VTi2Zr2N5 (No. 166), Hf_Zr defect, on 1 of 8 sublattice sites by r2SCAN (remark: doubtful: the cells may differ in a second way, such as a distortion that only some of them made, so their differences needn't come from the stated change) -> atomic volume change ΔΩ/Ω_0 -0.050 %
Au4InSn5 (C2/m), Li substituting for Au (next to 2 In and 4 Sn), 1 in 20 by PBEsol -> atomic volume change ΔΩ/Ω_0 -0.586 %
Ga2CuLiSe4 (No. 121), Te_Se defect, x_Te = 12.5% by HSE06 (remark: doubtful) -> atomic volume change ΔΩ/Ω_0 3.041 %
La2Cu2O5 (Pbam), Mo substituting for La, 1 in 8 by r2SCAN -> atomic volume change ΔΩ/Ω_0 5.903 %
NiPd6Mn (No. 123), Li_Pd defect (next to 2 Mn, 2 Ni and 8 Pd), on 1 of 24 sublattice sites by r2SCAN (remark: doubtful: the cells may be in different spin or electronic states, so their differences needn't come from the stated change) -> atomic volume change ΔΩ/Ω_0 -0.307 %
galena (PbS) (No. 225), Se_S defect, x_Se = 12.5% by HSE06 (remark: doubtful) -> atomic volume change ΔΩ/Ω_0 1.317 %
In2AsSb (No. 1), Ge_In defect (site 2 of 4), on 1 of 16 sublattice sites by r2SCAN (remark: doubtful: the k-mesh, or the interpolation on it, may be too coarse) -> atomic volume change ΔΩ/Ω_0 -0.490 %
Cu2SrO2 (No. 141), Cd_Cu defect, x_Cd = 25% by r2SCAN -> atomic volume change ΔΩ/Ω_0 15.36 %
Li6UO6 (R-3m), Na substituting for Li, 16.7% Na by HSE06 (remark: doubtful: two programs disagree under PBEsol) -> atomic volume change ΔΩ/Ω_0 2.582 %
CaV2O6 (C2/m), Ge substituting for O (site 3 of 3), 1 in 18 by r2SCAN (remark: doubtful) -> atomic volume change ΔΩ/Ω_0 5.535 %
pyrite-type PdN2, F_N defect, on 1 of 32 sublattice sites by r2SCAN (remark: doubtful: the k-mesh, or the interpolation on it, may be too coarse) -> atomic volume change ΔΩ/Ω_0 0.586 %
In6AsSb5 (P4mm), Cd substituting for In (next to 2 In and 8 Sb), 1 in 12 by r2SCAN -> atomic volume change ΔΩ/Ω_0 -2.548 %
Ru2RhCo3Al6 (P1), Mn substituting for Co (site 1 of 3), 1 in 9 by r2SCAN (remark: doubtful: the cells may be in different spin or electronic states, so their differences needn't come from the stated change) -> atomic volume change ΔΩ/Ω_0 1.623 %
VFeO4 (No. 119), Cl_O defect, on 1 of 16 sublattice sites by PBEsol (remark: doubtful) -> atomic volume change ΔΩ/Ω_0 0.640 %
Tl2AgPdCl6 (No. 87), Cd_Tl defect, on 1 of 6 sublattice sites by r2SCAN -> atomic volume change ΔΩ/Ω_0 0.912 %
Hg6S5Te (No. 5), Cl_S defect (site 3 of 3), on 1 of 15 sublattice sites by r²SCAN+D3(BJ) (remark: doubtful: two programs disagree under rev-vdW-DF2) -> atomic volume change ΔΩ/Ω_0 -1.678 %